Simulation summary

Calculations on Mg2NiZn3 (R-3m) with r²SCAN yield a volume per atom of 14.9 Å³ per atom.
Calculations on Hf3Al4C6 (R-3m) with Ziman's formula (on r2SCAN's electron-phonon coupling, with PBEsol's spin-orbit correction) yield a (1/ρ)(dρ/dT) of the phonon-limited resistivity at 300 K in r2SCAN with any SOC correction of 0.488 % per K.
With r²SCAN, we obtain for Sc3TaRh4 (Im-3m) a net magnetization of 0.00 Bohr magnetons per atom.
Calculations on Zr3O3N2 (Cmcm) with HSE06+D3 yield an E_form of -2.79 eV/atom.
Calculations on Li2CuAs (P63/mmc) with r²SCAN yield a K_0 of 57 GPa.
With Boltzmann equation in the hybrid HSE06, we obtain for RbCuHfTe3 (P21/m) a relative weight of the Wigner coherence term in κ_lat at 300 K (BTE with the HSE06 hybrid functional) of 14.68 %, a ratio of largest to smallest principal lattice thermal conductivity at 300 K from the phonon Boltzmann equation at the HSE06 level of 3.89, a HSE06 Boltzmann-transport lattice thermal conductivity κ_l along the poorest-conducting direction at 300 K of 0.33 W/m-K, an average phonon linewidth-to-frequency ratio at 300 K from the Boltzmann transport equation with HSE06 of 3.94 % and an average lattice thermal conductivity at 300 K (HSE06) of 0.80 W/m-K.
Calculations on LiLaSe2 (R-3m) with HSE06 yield a calculated lowest direct bandgap of 3.26 eV.
Calculations on Hf6CoSb2 (P-62m) with r²SCAN yield a crystallographic density D_x of 12.42 g/cc, an energy relative to the most stable decomposition products of -48 meV per atom, an energy of cohesion of 5.84 eV/atom and a DOS at the Fermi level of 0.54 per eV per atom.
Calculations on Bi2ZnFe2O8(OH)2 (P21/c) with r2SCAN+U yield a K_0 of 70 GPa.
Calculations on the NbAs(001) surface (I41md) with r²SCAN yield a surface energy σ of 2.12 J m⁻².
With r2SCAN+rVV10, we obtain for LuTa7O19 (P-6c2) an E_form of -3.22 eV/atom.
With r2SCAN+D4, we obtain for Bi2O2BrCl (P4mm) a volume per atom of 19.9 Å³ per atom.
Calculations on the (001) surface of Ta2NbSe2S4 (Cm) with r2SCAN+rVV10 yield a surface energy σ of 0.18 J m⁻².
With PBEsol, we obtain for the (20-21) surface of sudburyite (PdSb) (P63/mmc) a work function of 4.57 eV.
With r²SCAN, we obtain for TbScGe (I4/mmm) a volume per atom of 23.3 Å³ per atom.
Calculations on Hg2ZnS3 (Cmc21) (temperature: 300, bands: hse06, carriers: electrons, doping: 18) with perturbation theory (r2SCAN) yield an electronic contribution to the dielectric constant as entered in AMSET of 7.7.